compound & space group & functional & average high-frequency dielectric constant & mean long-wavelength refractive index \\
\hline
AgAlO$_8$SSe & No. 8 & DFT-PBEsol & 3.129 & 1.769 \\